Computed values

interstitial hydrogen close to the interface between pseudomorphic In0.5Ga0.5As and InP(001), 1.1 Å into the InP from interface 1, bonded to 1 P at charge +1, bonded to 2 In at charge -1 by hybrid DFT (HSE06) (remark: one site in one model; a metastable level; this method missed its lab check; includes rebonding) → vertical level above valence band of In0.5Ga0.5As (charge 0 to -1) 1.38 eV, relaxation energy after the vertical transition (charge 0 to -1) 0.87 eV, mass-weighted displacement ΔQ between the charge states (0/-1) 9.2 amu^½ Å